CsZnScTe3 [Cmcm] / r2SCAN+rVV10 / energy of formation -1.2 eV/atom
Rb2KInSb2 [Ibam] / r2SCAN+rVV10 / field gradient Vzz (Rb) -4.22 ×10²¹ V/m² / field gradient's asymmetry (Rb) 0.38 / quadrupole coupling size (Rb) 13.6 MHz / highest NQR line (Rb) 6.98 MHz / field gradient Vzz (K) 2.01 ×10²¹ V/m² / field gradient's asymmetry (K) 0.91
RhPdSn2 [Pmc21] / r2SCAN / volume 19 Å³/atom
FrIrO3 [P63/mmc] / r2SCAN / reflectance (450 nm) 22 % / reflectance (550 nm) 14 % / reflectance (633 nm) 26 % / reflectance (650 nm) 31 %
La3FeSb [Pm-3m] / r2SCAN+rVV10 / net moment 0.0 μB/atom
K3GdCl6 [P2_1/c, No. 14] / r2SCAN+rVV10 / calculated least direct gap 4.51 eV
NaCoHP2O7 [P1] / r2SCAN+U / electron density of states mass 25 m_e / effective density of conduction states at 300 K 3.1e+21 per cm³ / distance to the next conduction band of its spin 0.05 eV / hole mass 36 m_e / hole density of states mass 12 m_e / effective density of valence states at 300 K 1e+21 per cm³
Sr2Pd5Ge4 [Cmce, No. 64] / r2SCAN / mean Bader basin volume (Sr) 19.6 Å³ / mean Bader basin volume (Pd) 21.1 Å³ / mean Bader basin volume (Ge) 18.9 Å³
RbInW2O8 [P-3m1, No. 164] / r2SCAN / electrons per atom (filled shells, W 5d) 3.2 / band centre from the valence band top (filled shells, W 5d) -3.19 eV / electrons per atom (filled shells, O 2p) 4.8 / band centre from the valence band top (filled shells, O 2p) -1.70 eV
YSc2Zr2 [P4/mbm, No. 127] / r2SCAN / volume 26 Å³/atom
Li5Ce5Si4N12 [P-4b2] / r2SCAN / electrons per atom (filled shells, Ce 5d) 1.4 / band centre from the valence band top (filled shells, Ce 5d) -4.35 eV / electrons per atom (filled shells, Ce 4f) 1.2 / band centre from the valence band top (filled shells, Ce 4f) -0.58 eV / electrons per atom (filled shells, Si 3p) 1.1 / band centre from the valence band top (filled shells, Si 3p) -6.29 eV
Mo2O3(PO4)2 [Pnma] / r2SCAN / energy of formation -2.2 eV/atom
K2Cd2TeO6 [C2/m, No. 12] / r2SCAN + spin-orbit coupling / r2SCAN gap with the coupling 2.33 eV
CaPt2Ga [R-3m, No. 166] / r2SCAN / permittivity at 633 nm (ε1) -4.8 / permittivity at 633 nm (ε2) 14
Sc6Cu5Si [Cmmm, No. 65] / r2SCAN / mean Bader charge (Sc) 1.49 e / mean Bader charge (Cu) -1.42 e / mean Bader charge (Si) -1.86 e
Fr2Ga2Sb2O7 [P-3m1] / r2SCAN / mean Bader basin volume (Fr) 38.1 Å³ / mean Bader basin volume (Ga) 9.2 Å³ / mean Bader basin volume (Sb) 27.9 Å³ / mean Bader basin volume (O) 17.4 Å³
RbOsCl6 [R-3m, No. 166] / r2SCAN+rVV10 / energy of formation -1.1 eV/atom
Hf2Pt2GaSb [I-42d] / r2SCAN / hole mass (in the ab plane) 0.73 m_e / hole mass (along c) 0.77 m_e
Sc6AlTe2 [P-62m, No. 189] / r2SCAN / net spin moment (with spin-orbit coupling) 1.38 μB per formula unit
Cs2TlBi [P2_1/m, No. 11] / r2SCAN+rVV10 / nearest neighbours (Tl–Bi) 3.07 Å / nearest neighbours (Cs–Tl) 3.90 Å
Nb2RuPdSn2 [I-42d, No. 122] / r2SCAN / electron density of states mass 1.9 m_e / effective density of conduction states at 300 K 6.5e+19 per cm³ / distance to the next conduction band 0.00 eV / hole mass 1.5 m_e / hole density of states mass 5.6 m_e / effective density of valence states at 300 K 3.3e+20 per cm³
Sr5In6 [P-6m2] / r2SCAN / mean Bader basin volume (Sr) 24.0 Å³ / mean Bader basin volume (In) 40.9 Å³
CuNiSeS [R3m, No. 160] / r2SCAN / mean spins with what they induce (Ni) 1.28 μB
Ti3Co2Ir [P4/mmm, No. 123] / r2SCAN / colour CIELAB (L*) 76 / colour CIELAB (a*) 0.00 / colour CIELAB (b*) -2 / colour CIELAB (C*) 2